* Ti₂ZrBa₃O₉ (space group Pmm2, orthorhombic), under biaxial strain of +1% in the (010) plane: DFT (PBEsol) (remark: doubtful) orientationally averaged effective hole mass (harmonic average) 1.314 mₑ
* SnGeSe₂ (space group Pmn2₁, orthorhombic), +1% uniaxial deformation along [100]: r2SCAN+rVV10 orientationally averaged effective hole mass (harmonic average) 0.272 mₑ, energy relative to the unstrained structure 0.434 meV per atom, σ (uniaxial, tension positive) 0.519 GPa
* ZrSr₂O₂Se₂ (space group I4/mmm, tetragonal): TASK orientationally averaged effective hole mass (harmonic average) 0.508 mₑ, median ħω of optical transitions 7.734 eV
* Zn₆HgCdTe₈ (space group Cm, monoclinic): r2SCAN meta-GGA orientationally averaged effective hole mass (harmonic average) 0.270 mₑ